Q: What does N12 give for Ge incorporated on the Al sublattice (Ge(Al)) (site 1 of 2) in Ga₂AlAs₃ (space group R3) (substituted fraction x = 1/8) (remark: doubtful)?
A: The net magnetic moment of the simulation cell (spin only) is 0.001 Bohr magnetons and the max. atomic spin moment ms is 0.000 Bohr magnetons.

Q: What does GGA-PBEsol give for a (110)-oriented MnCu₂Ga surface (space group Fm3̄m) (slab thickness = 6.2 Å)?
A: The surface formation energy is 1.6 J/m^2.

Task: estimate the r²SCAN result for Y₄Sn₃ (space group I4̄3d).
Answer: a-axis length 9.301 Å

Q: What does r2SCAN+rVV10 give for neutral antisite Co on the Y sublattice (Co(Y)) in YMnCo₄ (space group F4̄3m) (periodic cell with 24 atoms) (remark: doubtful)?
A: The net magnetic moment of the simulation cell (spin only) is 43.28 Bohr magnetons.

Task: estimate the PBEsol+DMFT result for a (0001) thin film of Rh₂Ni₃ (≈10-Å-thick layer, film plane {111} in the underlying cubic frame, outermost Ni exchanged for Cu).
Answer: calculated Eg 0.0 eV

Q: What does HSE give for F incorporated on the O sublattice (F(O)) in fluorite PuO₂ (substituted fraction x = 1/16) (remark: doubtful)?
A: The spin polarization around the Fermi energy is 100 %.

Q: What does GGA-PBEsol give for a neutral O vacancy (next to 2 Hf and 2 Zn) in Zn2HfO4 (space group Imma) (28-atom cell)?
A: The calculated widest DOS gap near the Fermi level EF is 2.089 eV and the calculated occupied-unoccupied gap is 2.089 eV.

Q: What does LDA give for a neutral Cd vacancy (V(Cd)) (site 3 of 3) in CdSnO₂ (space group Pm) (relative to the pure elements, supercell of 24 atoms) (remark: doubtful: it includes the strain energy of another functional's geometry)?
A: The formation enthalpy is 1.1 eV.

Task: estimate the rev-vdW-DF2 result for a (112̄0)-oriented LaPd₂Ga surface (space group R3̄m) (slab thickness = 6.6 Å) (remark: doubtful: it includes the strain energy of another functional's geometry).
Answer: surface formation energy 1.3 J/m^2

Task: estimate the LDA result for Ca5YAg3 (space group Amm2) (remark: doubtful: it includes the strain energy of another functional's geometry).
Answer: ΔH_mix relative to Ca₂Ag (P6̄2m) and Y₂Ag (P6̄2m) 35.77 meV atom⁻¹

Task: estimate the optPBE-vdW result for a neutral F interstitial (Fᵢ) in Ac₂ZnMnO₆ (space group C2/m) (periodic cell with 30 atoms).
Answer: net magnetic moment of the simulation cell (spin only) 7.998 Bohr magnetons and max. atomic spin moment ms 2.645 Bohr magnetons

Q: What does r2SCANh give for Ga incorporated on the Zn sublattice (Ga(Zn)) in La₂ZnPtO₆ (space group C2/m) (substituted fraction x = 1/4)?
A: The calculated occupied-unoccupied gap is 0.000 eV.